First-principles data

Task: estimate the PET-OMat-S (machine-learned potential) result for In₅N₂As₃ (R3m) (at p = 3 GPa).
Answer: lowest Γ-point phonon frequency excluding acoustic modes (imaginary reported as negative) 24.91 cm^-1

Q: What does PET-OMat-S (machine-learned potential) give for PdMoHf₂ (Fm3̄m)?
A: The atomic volume is 18.0 Å3/atom.

Q: What does HSE06+D3 give for RbTaSBr4 (C2) (remark: doubtful: it relaxed to a cell whose proportions differ from the given one's by over 8%; without LO-TO splitting)?
A: The highest Γ-point phonon frequency is 523 cm^-1.

Q: What does DFT-r2SCAN give for Al₂GaN₃ (Immm) (uniaxially strained by -2.4% along [010])?
A: The cell length a is 2.922 angstrom, the cell length b is 4.003 angstrom, the unit cell dimension c is 8.774 angstrom, the D_calc is 5.362 g/cm3, the ⟨dNN⟩ is 2.002 angstrom and the min. Al–1NN distance is 2.002 angstrom.

Task: estimate the DFT (LDA) result for AlAg₂BS₄ (I4̄) (under biaxial strain of +0.75% in the (001) plane).
Answer: computed minimum direct energy gap 1.993 eV

Q: What does DFT (LDA) give for SbSeO (I4/mmm)?
A: The elastic modulus C11 is 140.9 GPa, the elastic modulus C12 is 86.17 GPa, the elastic modulus C13 is 52.59 GPa, the elastic modulus C33 is 116.6 GPa and the elastic modulus C44 is -8.21 GPa.

Q: What does DFT-PBEsol give for GaNi₃Si₂ (P6/mmm)?
A: The room-temperature resistivity is 11.9 micro-ohm cm.

Q: What does DD-PBE0 give for 6H-SiC (P63mc)?
A: The computed minimum direct energy gap is 4.086 eV.
In the lab, SiC (3C, F-43m) shows a smallest direct gap of 6.0 eV (298 K).

Q: What does DFT-HSE06 give for ordered Ba₀.₅Sr₀.₂₅Ca₀.₂₅Se (P2/m) (lattice parameters set to Ba₂SrCaTe₄ values)?
A: The computed band gap Eg is 3.03 eV.

Q: What does DFT-HSE06 give for AlBAs2 (P-4m2)?
A: The computed band gap Eg is 1.20 eV.

Q: What does optB86b-vdW give for Al₃GaSc₂N₆ (P3m1) (remark: doubtful: it includes the strain energy of another functional's geometry)?
A: The formation energy from the elements is -1.41 eV atom⁻¹.

Task: estimate the r2SCAN+D3(BJ) result for SF6 (Im-3m) (at 8 GPa) (remark: without LO-TO splitting).
Answer: highest Γ-point phonon frequency 907 cm^-1